Calculated properties

- monoclinic In2GaN3 [Cm], ε_biax = -1.5% in the (010) plane, all other strains zero: GFN1-xTB (tight binding) E(ε) − E(0) 4.483 meV/atom, half-trace of the in-plane stress tensor (compression negative) -3.164 GPa
- trigonal Zr2GeSiO8 [P3], [11-20] axis strained uniaxially by +1.5%: rigid-ion Morse (force field) E(ε) − E(0) 0.780 meV/atom, applied uniaxial stress (σ > 0 for tension) 0.675 GPa
- monoclinic Sc3InAlN5 [Cm], ε_biax = +3.6% in the (100) plane, all other strains zero: DFT (r2SCAN) (remark: doubtful) E(ε) − E(0) 41.64 meV/atom
- trigonal Mo4SSe4Te3 [P3m1], biaxial ε∥ = +3%, (0001) plane: r²SCAN+rVV10 E(ε) − E(0) 22.89 meV/atom, half-trace of the in-plane stress tensor (compression negative) 5.339 GPa